First-principles data

- MnMg7O8 in P4/mmm, under uniaxial strain of +0.5% in the [110] direction: HSE06 hybrid DFT reflectance at 589 nm 6.156 %, refractive index at 589 nm 1.660, extinction coefficient at 589 nm 0.000, refractive index at 193 nm 1.876, extinction coefficient at 193 nm 0.038
- Tl4Sc2InLuSe8 in C2/m, pressurized to 0.5 GPa: DFT (PBEsol) reflectance at 589 nm 39.15 %, refractive index at 589 nm 4.240, extinction coefficient at 589 nm 0.642, refractive index at 193 nm 1.029, extinction coefficient at 193 nm 2.030
- Ta3Ti5 in R32: DFT (PBEsol) reflectance at 589 nm 62.05 %, refractive index at 589 nm 3.096, extinction coefficient at 589 nm 3.981, refractive index at 193 nm 0.938, extinction coefficient at 193 nm 2.452
- CdGeSe in P3m1: rSCAN reflectance at 589 nm 69.70 %, refractive index at 589 nm 3.077, extinction coefficient at 589 nm 4.899, refractive index at 193 nm 0.908, extinction coefficient at 193 nm 1.828
- Mg2TeO5 in Cmcm: r2SCAN meta-GGA reflectance at 589 nm 8.377 %, extinction coefficient at 589 nm 0.000, extinction coefficient at 193 nm 0.314
- YPd5Se in P4/mmm, +1.5% uniaxial strain along [001]: r2SCAN meta-GGA reflectance at 589 nm 52.45 %, refractive index at 589 nm 3.009, extinction coefficient at 589 nm 3.040, refractive index at 193 nm 1.244, extinction coefficient at 193 nm 1.767
- Mo3PtB4 in Pmmm, +1.5% uniaxial strain along [100], other dimensions held: DFT (PBEsol) reflectance at 589 nm 58.56 %, refractive index at 589 nm 3.123, extinction coefficient at 589 nm 3.626, refractive index at 193 nm 1.947, extinction coefficient at 193 nm 2.150
- HfMo2TiO8 in P2/m: r2SCAN meta-GGA reflectance at 589 nm 8.753 %, refractive index at 589 nm 1.778, extinction coefficient at 589 nm 0.279, refractive index at 193 nm 1.953, extinction coefficient at 193 nm 0.739
- AlB2As3 in P6_3mc: DFT (PBEsol) reflectance at 589 nm 34.08 %, refractive index at 589 nm 3.792, extinction coefficient at 589 nm 0.213, refractive index at 193 nm 1.550, extinction coefficient at 193 nm 3.032
- Cs2Eu2PAs in P4mm: DFT (PBEsol) reflectance at 589 nm 27.76 %, refractive index at 589 nm 3.098, extinction coefficient at 589 nm 0.599, refractive index at 193 nm 1.078, extinction coefficient at 193 nm 1.145
- SnAlAuSe4 in P1: r2SCAN meta-GGA reflectance at 589 nm 29.16 %, refractive index at 589 nm 2.947, extinction coefficient at 589 nm 1.030, refractive index at 193 nm 1.919, extinction coefficient at 193 nm 1.911
- CuFeCa2O4 in Cmmm: DFT (PBEsol) reflectance at 589 nm 16.74 %, refractive index at 589 nm 2.148, extinction coefficient at 589 nm 0.640, refractive index at 193 nm 1.847, extinction coefficient at 193 nm 0.709
- ZrNiGe2 in P4/nmm: DFT (PBEsol) reflectance at 589 nm 55.02 %, refractive index at 589 nm 3.106, extinction coefficient at 589 nm 3.281, refractive index at 193 nm 1.655, extinction coefficient at 193 nm 2.440
- Ga2Mg2O5 in P6_3/mmc: SCAN reflectance at 589 nm 9.538 %, refractive index at 589 nm 1.894, extinction coefficient at 589 nm 0.000, refractive index at 193 nm 2.052, extinction coefficient at 193 nm 0.326
- GaAl2Pd3Zr3 in Ama2: DFT (PBEsol) reflectance at 589 nm 58.98 %, refractive index at 589 nm 3.508, extinction coefficient at 589 nm 3.727, refractive index at 193 nm 1.385, extinction coefficient at 193 nm 2.025
- InAgOS in P2_1/c, at the lattice parameters of AgGaOS: GW (G0W0@r²SCAN) reflectance at 589 nm 22.93 %, refractive index at 589 nm 2.816, extinction coefficient at 589 nm 0.230, refractive index at 193 nm 2.111, extinction coefficient at 193 nm 1.643
- Au6PdMg in I4/mmm: TPSS reflectance at 589 nm 59.26 %, refractive index at 589 nm 1.779, extinction coefficient at 589 nm 3.121, refractive index at 193 nm 1.444, extinction coefficient at 193 nm 1.493
- Pb3Cd3S2Te4 in P4mm: vdW-DF2 reflectance at 589 nm 57.52 %, refractive index at 589 nm 4.516, extinction coefficient at 589 nm 3.477, refractive index at 193 nm 1.224, extinction coefficient at 193 nm 1.492
- PdGeS in Pca2_1, (010) plane strained biaxially by +1.5%: optPBE-vdW reflectance at 589 nm 56.62 %, refractive index at 589 nm 4.133, extinction coefficient at 589 nm 3.430, refractive index at 193 nm 1.433, extinction coefficient at 193 nm 1.474
- In4IrSc5 in P4/mmm, +1% biaxial (001) strain at constant perpendicular cell length: r2SCAN meta-GGA reflectance at 589 nm 51.58 %, refractive index at 589 nm 3.237, extinction coefficient at 589 nm 2.965, refractive index at 193 nm 0.814, extinction coefficient at 193 nm 2.313
- AlB2P3 in P6_3mc: DFT (PBEsol) reflectance at 589 nm 32.02 %, refractive index at 589 nm 3.587, extinction coefficient at 589 nm 0.257, refractive index at 193 nm 1.798, extinction coefficient at 193 nm 3.150
- A15 Nb3Si in Pm-3n, -2.4% biaxial strain in the (111) plane: vdW-DF2 reflectance at 589 nm 58.38 %, refractive index at 589 nm 3.923, extinction coefficient at 589 nm 3.670, refractive index at 193 nm 1.838, extinction coefficient at 193 nm 2.721
- SbOCl in P4/nmm: HSE06+BSE reflectance at 589 nm 20.92 %, refractive index at 589 nm 2.686
- PdSe2 (palladium diselenide) in Pa-3, pressurized to 4 GPa: DFT (PBEsol) reflectance at 589 nm 50.74 %, refractive index at 589 nm 2.223, extinction coefficient at 589 nm 2.768, refractive index at 193 nm 1.525, extinction coefficient at 193 nm 1.143
- Co2NbSi in Fm-3m: r2SCAN meta-GGA reflectance at 589 nm 46.42 %, refractive index at 589 nm 5.127, extinction coefficient at 589 nm 0.856, refractive index at 193 nm 1.740, extinction coefficient at 193 nm 2.365
- Hf2PbSrO6 in Imm2: HSE06+BSE reflectance at 589 nm 16.83 %, refractive index at 589 nm 2.391
- ordered In0.5Ga0.375Al0.125As in P-4m2: TASK (remark: doubtful) reflectance at 589 nm 29.99 %, refractive index at 589 nm 3.395, extinction coefficient at 589 nm 0.284, refractive index at 193 nm 1.681
- Al2Au2Ba in P4/nmm, pressurized to 0.5 GPa: r2SCAN meta-GGA reflectance at 589 nm 64.89 %, refractive index at 589 nm 2.130, extinction coefficient at 589 nm 3.804, refractive index at 193 nm 1.147, extinction coefficient at 193 nm 1.749
- Ti2ZnO4 in Cmcm, at the lattice parameters of ZnAl2O4: DFT (PBEsol) reflectance at 589 nm 45.77 %, refractive index at 589 nm 1.380, extinction coefficient at 589 nm 2.125, refractive index at 193 nm 2.345, extinction coefficient at 193 nm 0.967
- MgIrSn2 in Cmcm: r2SCAN meta-GGA reflectance at 589 nm 51.24 %, refractive index at 589 nm 3.842, extinction coefficient at 589 nm 2.842, refractive index at 193 nm 1.370, extinction coefficient at 193 nm 2.511
- HfCdF6 in P4/mmm, -2.25% biaxial (001) strain at constant perpendicular cell length: r2SCAN meta-GGA (remark: doubtful: differences from other cells or methods may come from unequal k-meshes, smearings or other settings) reflectance at 589 nm 2.564 %, refractive index at 589 nm 1.381, extinction coefficient at 589 nm 0.003
- HfGa2CdO6 in P-6m2: mBEEF (remark: doubtful: the cell isn't fully relaxed) reflectance at 589 nm 10.34 %, refractive index at 589 nm 1.937, extinction coefficient at 589 nm 0.123, refractive index at 193 nm 2.041, extinction coefficient at 193 nm 0.797